First-principles data

Th(SO4)(OH)2 (Pnma) was studied in r²SCAN + SOC, where its valence-band spin splitting Δv equals 0.00 meV, its valence-band spin-splitting constant equals 0.00 eV Å, its conduction-band spin splitting equals 0.00 meV and its spin-splitting parameter α of the conduction band equals 0.00 eV Å. V4WCr5 (P4/mmm) was studied in r2SCAN meta-GGA, where its volume equals 13 Å3/atom. Within r2SCAN meta-GGA, ordered Zr0.25Ti0.75N (Cmmm) is found to have a plasma energy ħω_p of 7.09 eV, a vF,rms of 6.93 ×10⁵ m/s, a ρ0 × λ of 6.99 ×10⁻¹⁶ Ω m², an ωp,min of 7.01 eV, a largest principal plasma frequency of 7.14 eV and a ρ0λ along the best axis of 6.89 ×10⁻¹⁶ Ω m². LaRuRh2B (P4/mmm) was studied in r2SCAN meta-GGA, where its E_form equals -0.5 eV per atom. Within r2SCAN meta-GGA, Fe7Ni2 (P-3m1) is found to have a logarithmic volume derivative of the magnetic moment of 0.43 and a hydrostatic bulk modulus of 187 GPa. YPt8P2 (C2/m) was studied in r2SCAN meta-GGA, where its Y-4d N(EF) per eV per Y atom equals 0.27, its Pt-5d N(EF) per eV per Pt atom equals 0.37 and its P-3p N(EF) per eV per P atom equals 0.22. Within r²SCAN+rVV10 shifted to the HSE06 gap, C23H28NO3P (P1) is found to have a RI at 589 nm (44° from the c axis) of 1.65, a refractive index at 589 nm in a direction 32° from the a axis of 1.75 and a RI at 589 nm (50° from the c axis) of 1.83. RuP (Pnma) was studied in r2SCAN meta-GGA, where its maximum ρλ over the transport axes equals 54.8 ×10⁻¹⁶ Ω m². Within r2SCAN meta-GGA, Mn5Fe5Si6 (Amm2) is found to have a dNN(Fe–Fe) of 2.34 angstrom, a distance between the nearest iron and silicon atoms of 2.35 angstrom and a distance between the nearest manganese and silicon atoms of 2.40 angstrom. Within r2SCAN meta-GGA, Ba2Ga2Sn3 (C2/m) is found to have an occupation n_5s per Sn atom of 1.5, a tin 5s band centre (filled states only, Fermi level at zero) of -6.98 eV, an occupation n_5p per Sn atom of 3.0 and a tin 5p band centre (filled states only, Fermi level at zero) of -2.23 eV. Zr3CoAl3Ge2 (P-62m) was studied in r2SCAN meta-GGA, where its color coordinate L* equals 76, its a* equals 3, its yellowness (b*) equals 0.00 and its CIELAB chroma equals 3. Ca2Ni15Cu2 (R-3m) was studied in r2SCAN meta-GGA, where its dNN(Ni–Ni) equals 2.34 angstrom, its dNN(Cu–Cu) equals 2.37 angstrom and its distance between the nearest calcium and copper atoms equals 2.92 angstrom. C3H2AgN3O2 (P21/c) was studied in r²SCAN+rVV10, where its occupation n_2p per N atom equals 3.5, its nitrogen 2p band centre (filled states only, valence band top at zero) equals -5.48 eV, its occupation n_1s per H atom equals 0.5 and its hydrogen 1s band centre (filled states only, valence band top at zero) equals -8.65 eV. Within r2SCAN meta-GGA, MgTiRuRh (F-43m) is found to have a volume-normalised absorption cross-section of a small spherical particle in water over 400–700 nm of 10 μm²/μm³ and a volume-normalised absorption cross-section of a small spherical particle in water over 700–1350 nm of 6.2 μm²/μm³. Within r2SCAN meta-GGA, Au3SiBi (Pmn21) is found to have an imaginary part of the interband dielectric function at 0.5 eV of 50, an imaginary part of the interband dielectric function at 0.75 eV of 50, an imaginary part of the interband dielectric function at 1 eV of 46, an imaginary part of the interband dielectric function at 1.25 eV of 45, an imaginary part of the interband dielectric function at 1.5 eV of 35 and an imaginary part of the interband dielectric function at 2 eV of 27. Within r2SCAN meta-GGA, YCo3Ni2 (P6/mmm) is found to have a color coordinate L* of 82, an a* of -1, a yellowness (b*) of 0.00 and a CIELAB chroma of 1. Within r²SCAN+rVV10 shifted to the HSE06 gap, yellow-phase CsSnI3 (Pnma) is found to have a zero-frequency electronic refractive index of 2.28, a high-frequency dielectric constant of 5.19, an index of refraction at 589 nm of 2.46, a double refraction at long wavelengths of 0.073, a birefringence at a wavelength of 589 nm of 0.092 and a reciprocal dispersive power of 8.1. Within r2SCAN meta-GGA, PuGa2 (P6/mmm) is found to have a gallium electric field gradient (Vzz) of 3.04 ×10²¹ V/m², an EFG asymmetry (Ga) of 0.00, an absolute value of the nuclear quadrupole coupling constant of gallium of 12.5 MHz and a max. NQR freq. (Ga) of 6.27 MHz. AcMgOsO6 (P312) was studied in r²SCAN shifted to the HSE06 gap, where its calculated absorption threshold measured from the band-gap energy equals 0.11 eV, its direct absorption onset at α = 10 μm⁻¹ equals 1.31 eV and its maximum theoretical PV efficiency for a 0.5-micrometer-thick absorber (direct absorption only) equals 24.9 %. Within r²SCAN + SOC, beta-Ca2(SO4)2·H2O is found to have a valence-band spin splitting Δv of 0.00 meV and a conduction-band spin splitting of 0.00 meV. SrCd(OH)2Cl2 (P3m1) was studied in r²SCAN+rVV10, where its E_form equals -1.8 eV per atom. Within r2SCAN meta-GGA, Sr3Al2Sn2 (Immm) is found to have an aluminum electric field gradient (Vzz) of -1.54 ×10²¹ V/m², an EFG asymmetry (Al) of 0.12, an absolute value of the nuclear quadrupole coupling constant of aluminum of 5.44 MHz, a max. NQR freq. (Al) of 1.63 MHz, a tin electric field gradient (Vzz) of -4.99 ×10²¹ V/m² and an EFG asymmetry (Sn) of 0.47. Within r²SCAN+rVV10, KHg5Cl11 (C2/m) is found to have an E_form of -1.0 eV per atom. SrAgAu2Zn (I-4m2) was studied in r2SCAN meta-GGA, where its occupation n_4d per Ag atom equals 9.9, its silver 4d band centre (filled states only, Fermi level at zero) equals -4.72 eV, its occupation n_5d per Au atom equals 9.8, its gold 5d band centre (filled states only, Fermi level at zero) equals -4.65 eV, its occupation n_3d per Zn atom equals 10 and its zinc 3d band centre (filled states only, Fermi level at zero) equals -7.44 eV.